DFT results

Calculations on the surface reaction [Ru(CH3C(O)CHC(CH2)O)(acac)]_ad → [Ru(acac)]_ad + [CH3C(O)CHC(CH2)O]_ad on the (0001) facet of Ru (acac: acetylacetonate) with r2SCAN+rVV10//rev-vdW-DF2 (remark: this method puts whole depositions too far uphill) yield a reaction energy (each species adsorbed separately) of 0.42 eV. Calculations on the reaction Mo(NtBu)2(NMe2)2 → Mo(NtBu)2(NMe2)* + NMe2* (Mo(NtBu)2(NMe2)2 = bis(tert-butylimido)bis(dimethylamido)molybdenum) at a full inhibitor layer of acetylacetone (enol) (bound by Hacac → C5H7O2* + ½ H2; 3.3 per nm²), less one molecule per cell, on bare Mo(110) surface (1.54 nm² cell) with r2SCAN+rVV10 (remark: not checked against measurements; a product has no bond to the surface, and might desorb) yield a reaction energy (from the separated reactants to the adsorbed products) of -0.58 eV.